Computed values

| Compound | Case | Functional | Bond-breaking Ni···C distance [angstrom] | Mayer bond order of the scissile nickel–carbon bond | Bond-breaking H···I distance [angstrom] | Mayer bond order of the scissile hydrogen–iodine bond | Bond-forming Ni···I distance [angstrom] | Mayer's bond order for the nascent nickel-iodine bond |
|---|---|---|---|---|---|---|---|---|
| transition state of the gas-phase protolysis Ni(EtCp)2 + HI → Ni(EtCp)I + EtCpH | triplet path; EtCpH: 1-ethylcyclopentadiene | ωB97X-D3(BJ) | 2.16 | 1.47 | 1.96 | 0.54 | 3.90 | 0.05 |